{"compound": "gaseous AsClBr", "system": "name: bromochloroarsenic", "method": "ωB97X-D3(BJ)", "Hirshfeld atomic charge of As [e]": 0.23, "Hirshfeld atomic charge of Cl [e]": -0.13, "Hirshfeld atomic charge of Br [e]": -0.10, "As Hirshfeld spin population": 0.79, "Cl Hirshfeld spin population": 0.10, "Br Hirshfeld spin population": 0.11}
{"compound": "interstitial C at the asymmetric 86° grain boundary (8 -9 1 5)/(4 -3 -1 -15) in hcp Ru", "system": "site ranked 62 of 84 from the most stable by a learned potential, 0.97 solute atoms per nm²", "method": "DFT-PBEsol", "remark": "not checked against measurements", "solute energy relative to that at its most favourable site in bulk Ru (negative values indicate a segregation tendency) [eV]": -0.03}
{"compound": "C14 Ru2Sc", "method": "DFT-r2SCAN", "cell parameter a [Å]": 5.095, "cell length c [Å]": 8.611, "measured": "a = 5.195, c = 8.525 Å (MgZn2 type (C14))"}
{"compound": "B2* → 2 B* on Si-terminated tetragonal WSi2(112)", "method": "rev-vdW-DF2", "remark": "the surface itself rearranges; the barrier may be too low, as DFT didn't follow the whole path", "B–B distance at the transition state (breaking bond) [Å]": 2.33, "magnitude of the TS imaginary frequency with the slab atoms held fixed [1/cm]": 54, "Bader charge on the adsorbate in the transition state (net) [e]": -2.54, "ZPE correction to the forward barrier [eV]": -0.05}
{"compound": "H interstitial in an amorphous Ga-Zn mixed oxide (Ga:Zn = 1:1 by moles of metal)", "system": "model 2 (162 atoms/cell)", "method": "HISS + transition-state theory with r2SCAN prefactors", "remark": "a learned potential made the glass; the activation energy is too high, to judge by measurements", "log10 D (cm²/s) at 100 °C, EF at the CBM, with trapping in charge state -1": -28.0, "log10 D (cm²/s) at 200 °C, EF at the CBM, with trapping in charge state -1": -22.3, "log10 D (cm²/s) at 300 °C, EF at the CBM, with trapping in charge state -1": -18.6, "log10 D (cm²/s) at 400 °C, EF at the CBM, with trapping in charge state -1": -15.9}
{"compound": "amorphous multicomponent oxide with In, Ga and Zn cations in a mole ratio of 2:1:1", "system": "O atom (neighbours Ga at 1.87 Å (which has 4 O), Ga at 1.99 Å (4 O), Zn at 2.06 Å (4 O), Zn at 2.12 Å (4 O); 2.55 Å from the defect) at an O vacancy holding one H (charge +1; as H on metal; the missing O was bonded to 2 In, 1 Ga and 1 Zn; nearest metals In at 2.1 Å, Zn at 2.2 Å, In at 2.2 Å, Ga at 2.5 Å and Zn at 3.0 Å)", "method": "HSE06 ΔSCF on r2SCAN geometries", "remark": "not checked against measurements; a learned potential made the glass; without the cell's charged background, about 0.2 eV higher per unit of positive charge", "O 1s core-level binding energy shift relative to the O average in the defect-free film [eV]": 0.88}
{"compound": "F/AlN(10-10) with 8.6 F atoms nm⁻² adsorbed on the originally clean surface", "system": "surface area of 0.93 nm² per cell", "method": "r2SCAN+rVV10", "remark": "a rebuilt layer, which a real surface needn't reach", "average Bader charge, before surface modification, on surface Al atoms that receive 1 added F [e]": 2.47, "mean net atomic charge (Bader) after modification, surface Al with 1 added F neighbours [e]": 2.52, "mean Al–N back-bond length before modification, for back bonds that stay intact, surface Al bonded to 1 of the added F [Å]": 1.853, "dbb(Al–N), mean over intact back bonds, after modification, surface Al bonded to 1 added F [Å]": 1.863}
{"compound": "amorphous SiO2 with 4.1 OH per 100 Å² of surface", "system": "dichlorobis(cyclopentadienyl)hafnium adsorbed on a full inhibitor layer of acetic acid (bound by AcOH + OH* → C2H3O2* + H2O; 3.4 per nm²), A = 1.45 nm² per cell", "method": "HSE06-D3(BJ)//r2SCAN+rVV10", "remark": "not checked against measurements; one patch of a glass that a learned potential made; the slab has a lower form", "energy change on adsorption of the intact molecule (negative if bound) [eV]": -1.02}
{"compound": "amorphous InGaZnO4 (cooled at 270 K/ps)", "system": "O atom (of a hydroxyl; neighbours Ga at 1.85 Å (which has 4 O), Zn at 1.99 Å (4 O); H at 0.975 Å; 0.98 Å from the defect) at an O vacancy holding two H (charge +2; as one H on metal and a hydroxyl; the missing O was bonded to 1 In, 1 Ga and 2 Zn; nearest metals Ga at 1.8 Å, In at 2.1 Å, Zn at 2.4 Å, Zn at 2.5 Å and In at 3.5 Å)", "method": "LAK ΔSCF on r2SCAN geometries", "remark": "a learned potential made the glass; without the cell's charged background, about 0.2 eV higher per unit of positive charge", "O 1s core-level binding energy shift relative to the O average in the defect-free film [eV]": 2.15}
{"compound": "3-atom Cu cluster on the bare MgO(100) surface", "system": "best structure from the search, no reaction with the substrate", "method": "r2SCAN+rVV10", "remark": "this method missed its lab check", "−E_form per atom of the adsorbed cluster, relative to isolated adatoms (positive = stable) [eV]": 0.83, "energy cost of splitting off one atom as an isolated adatom [eV]": 1.15, "per-atom energy with the bulk metal as zero [eV]": 1.94, "Eb/n relative to isolated gas-phase atoms (positive = bound) [eV]": 2.19}
{"compound": "reaction Mo(N(CH3)2)4* + O* → Mo(CH3NCH2)(N(CH3)2)3* + OH* on Mo(110) precovered with 9.1 O per nm²", "system": "in-plane cell area 1.75 nm²", "method": "harmonic transition-state theory on r2SCAN+rVV10//rev-vdW-DF2", "remark": "the same calculation in rev-vdW-DF2 missed its lab check on clean surfaces' barriers; may be too fast, as any rise to the separated fragments isn't counted", "log10 of the forward rate constant in site⁻¹ s⁻¹ at 200 °C and unit coverages": 0.6, "log10 of the forward rate constant in site⁻¹ s⁻¹ at 300 °C and unit coverages": 2.7, "log10 of the forward rate constant in site⁻¹ s⁻¹ at 400 °C and unit coverages": 4.2}
{"compound": "a bilayer of α-In2Se3 (fourfold side up) on α-In2Se3 (fourfold side down) sliding from AbBcA BaCcB to AbBcA CbAaC stacking", "system": "at +2% biaxial strain, sites lettered from the bottom, anions in capitals", "method": "rev-vdW-DF2", "remark": "not checked against measurements; sensitive to the choice of valence shells", "interlayer binding energy Eb [meV/Å²]": 17.50, "interlayer shear strength [MPa]": 394}
{"compound": "an isolated pair of neutral Mg and Y atoms", "system": "lowest electronic state found, relative to the separate atoms", "method": "scalar-relativistic PBE0", "remark": "not checked against measurements", "interatomic potential at 0.2 Å [eV]": 8857.1, "interatomic potential at 0.25 Å [eV]": 5510.7, "interatomic potential at 0.3 Å [eV]": 3592.0, "interatomic potential at 0.35 Å [eV]": 2455.0, "interatomic potential at 0.4 Å [eV]": 1753.1, "interatomic potential at 0.45 Å [eV]": 1295.9}
{"compound": "an isolated pair of neutral Mo atoms", "system": "lowest electronic state found, relative to the separate atoms", "method": "scalar-relativistic CCSD(T)", "remark": "not checked against measurements", "interatomic potential at 2 Å [eV]": -3.177}
{"compound": "PtSi(010)/O/PtSi(010) sandwich (MnP-type PtSi, 7.5 O atoms per nm²)", "system": "written bottom/top, parallel close-packed rows", "method": "DFT-r2SCAN", "remark": "this method missed its lab check; an idealized interface; the parted faces rebuild; a lower structure may exist", "smallest work of separation among the possible fracture planes [J/m²]": 1.37}
{"compound": "Mo/o-Hf0.5Zr0.5O2/Mo stack in short circuit ((001)-oriented Pca2_1 film, (110)-oriented metal)", "system": "ordered-alloy slab of 8 cation planes, bcc Mo strained to fit the slab, abrupt single-domain approximation, all terminating cations at the upper interface exchanged for Y with 1/2 O taken out there for each, upward polarization with respect to cubic fluorite", "method": "RPBE on r2SCAN+rVV10 geometries", "remark": "not checked against measurements", "internal electric field along the film normal (positive along the polarization) [MV/cm]": -3.1}